Within r2SCAN meta-GGA, TiCuAu (P6/mmm) (2 + 2 superlattice) is found to have a formation energy per atom of -0.2 eV/atom. RuNb (P4/mmm, no. 123) was studied in RPA@r2SCAN, where its formation energy per atom equals -0.2 eV/atom. Sc2AgCuS4 (P2221, no. 17) (periodic 2/2 multilayer) was studied in MACE-MPA-0 (machine-learned potential), where its cell volume per atom equals 23 A^3/atom. IrRu3 (P63/mmc, no. 194) was studied in OFR2, where its density of states within about 0.4 eV of the Fermi energy equals 0.861 states/eV per atom. Ga2SbAs (P3m1, no. 156) (periodic 4/4 multilayer) was studied in r2SCAN meta-GGA, where its cell volume per atom equals 26 A^3/atom. D022 Al3Ta was studied in DFT (PBEsol), where its formation energy per atom equals -0.3 eV/atom. Experiment gives it a formation enthalpy of -26.1 kcal/mol (298 K). Ni3Si (Pm-3m, no. 221) was studied in SCAN+rVV10 (remark: doubtful: it includes the strain energy of another functional's geometry), where its formation energy per atom equals -0.5 eV/atom. In the lab, it shows a formation enthalpy of -149 kJ/mol (298 K). Within DFT-LDA, MgZrCo4 (F-43m) is found to have a total magnetic moment per atom of 0.1 μB/atom. Within DFT (PBEsol), Au2TiSc (Pmm2, no. 25) (periodic 1/1 multilayer) is found to have a total magnetic moment per atom of 0.1 μB/atom. GaAlTa2Nb2 (P-3m1, no. 164) (periodic 2/2 multilayer) was studied in r2SCAN+rVV10 (remark: doubtful: it includes the strain energy of another functional's geometry), where its formation energy per atom equals -0.2 eV/atom. MnTi2 (I4/mmm, no. 139) was studied in r2SCAN meta-GGA, where its ρ_calc equals 5.740 g/cm³, its avg. NN distance r_NN equals 2.554 Å, its lattice parameter along the a axis equals 3.018 Å, its unit cell dimension c equals 9.572 Å and its average bond length from Mn to its 8 closest atoms equals 2.554 Å. TaHfTi2C2N2 (Cm, no. 8) (periodic 1/1 multilayer) was studied in DFT-LDA, where its density of states within about 0.4 eV of the Fermi energy equals 0.357 states/eV per atom. Within r2SCAN+D3(BJ), TiHfS4 (P-3m1, no. 164) (periodic 4/4 multilayer) is found to have a ρ_calc of 4.731 g/cm³, an avg. NN distance r_NN of 2.482 Å, a lattice parameter along the a axis of 3.530 Å, a unit cell dimension c of 46.14 Å, an average bond length from Hf to its 6 closest atoms of 2.518 Å and an average bond length from Ti to its 6 closest atoms of 2.446 Å. Within WC, GaAlPt6 (Fm-3m, no. 225) (periodic 1/1 multilayer) is found to have a density of states within about 0.4 eV of the Fermi energy of 0.594 states/eV per atom. HfGeN2O (I4mm, no. 107) was studied in HSE06 hybrid DFT, where its ρ_calc equals 6.511 g/cm³, its avg. NN distance r_NN equals 1.885 Å, its lattice parameter along the a axis equals 3.806 Å, its unit cell dimension c equals 10.39 Å and its average bond length from Ge to its 5 closest atoms equals 1.955 Å. Within TM, V2FeRu (P4/mmm) (1 + 1 superlattice) is found to have a density of states within about 0.4 eV of the Fermi energy of 1.050 states/eV per atom, a spin polarization around the Fermi energy of 36.89 % and a maximum spin magnetic moment on a single atom of 1.623 Bohr magnetons. SnAg2AsP (P2/m, no. 10) (periodic 1/1 multilayer) was studied in DFT-LDA (remark: doubtful: the k-mesh, or the interpolation on it, may be too coarse), where its density of states within about 0.4 eV of the Fermi energy equals 0.408 states/eV per atom. Pt8CeLa (P4/mmm, no. 123) (periodic 1/1 multilayer) was studied in LAK, where its cell volume per atom equals 20 A^3/atom. MgP2 (I4122) was studied in MACE-MPA-0 (machine-learned potential), where its incompressibility equals 44 GPa. Au2Cu4Pd (P-4m2, no. 115) was studied in WC (remark: doubtful: it includes the strain energy of another functional's geometry), where its formation energy per atom equals 0.0 eV/atom. Within r2SCAN meta-GGA, Al4YGd (F-43m, no. 216) (periodic 1/1 multilayer) is found to have a density of states within about 0.4 eV of the Fermi energy of 0.441 states/eV per atom, a spin polarization around the Fermi energy of -11.89 % and a maximum spin magnetic moment on a single atom of 6.990 Bohr magnetons. Within rev-vdW-DF2, Sn2Zr2S5Se2Te (P3m1, no. 156) (periodic 4/4 multilayer) is found to have a density of states within about 0.4 eV of the Fermi energy of 0.204 states/eV per atom. Sr2Ag2AsBi (P3m1, no. 156) was studied in DFT (PBEsol), where its ρ_calc equals 7.021 g/cm³, its avg. NN distance r_NN equals 2.918 Å, its lattice parameter along the a axis equals 4.687 Å, its unit cell dimension c equals 8.389 Å and its average bond length from As to its 3 closest atoms equals 2.710 Å. Within LAK, AgSbTe (Pnma, no. 62) (remark: doubtful: it includes the strain energy of another functional's geometry) is found to have a formation energy per atom of -0.1 eV/atom.